Calculated properties

gas-phase ion-pair formation e⁻ + Ir(EtCp)2 → Ir(EtCp)⁺ + EtCp⁻ + e⁻ / B2GP-PLYP-D3(BJ)//ωB97X-D3(BJ) (remark: not checked against measurements) / reaction threshold energy from thermochemistry at 0 K: 9.36 eV
gas-phase dissociative ionization e⁻ + MoO2(OEt) → MoO(OEt)⁺ + O + 2 e⁻ / r²SCAN-D4//ωB97X-D3(BJ) (remark: not checked against measurements) / reaction threshold energy from thermochemistry at 0 K: 14.20 eV
gas-phase dissociative ionization e⁻ + Mg(NMe2)2 → Mg(NMe2) + NMe2⁺ + 2 e⁻ / B2GP-PLYP-D3(BJ)//ωB97X-D3(BJ) (remark: not checked against measurements; a ground state's spin is unsure; the ion is taken intact, though it has a lower isomer) / reaction threshold energy from thermochemistry at 0 K: 11.65 eV
the gas-phase dissociative electron attachment e⁻ + BCl(OH)2 → B(OH)2⁻ + Cl / B2GP-PLYP-D3(BJ)//ωB97X-D3(BJ) (remark: not checked against measurements) / reaction threshold energy from thermochemistry at 0 K: 4.73 eV
reaction PHF2(g) + e⁻ → PHF⁺(g) + F⁻(g) + e⁻ / r²SCAN-D4//ωB97X-D3(BJ) (remark: not checked against measurements) / reaction threshold energy from thermochemistry at 0 K: 11.41 eV
gas-phase dissociative electron attachment e⁻ + La(iPrCp)3 → La(iPrCp)2⁻ + iPrCp / ωB97M-V//ωB97X-D3(BJ) (remark: not checked against measurements; a ground state's spin is unsure; spin-contaminated) / reaction threshold energy from thermochemistry at 0 K: 4.11 eV
gas-phase ion-pair formation e⁻ + Si(tBu)F2 → SiF2⁻ + tBu⁺ + e⁻ / B2GP-PLYP-D3(BJ)//ωB97X-D3(BJ) (remark: not checked against measurements) / reaction threshold energy from thermochemistry at 0 K: 7.87 eV
gas-phase dissociative ionization e⁻ + Sb(NMe2) → Sb⁺ + NMe2 + 2 e⁻ / r²SCAN-D4//ωB97X-D3(BJ) (remark: not checked against measurements; a ground state's spin is unsure; an atom's spin-orbit lowering may be too small) / reaction threshold energy from thermochemistry at 0 K: 10.64 eV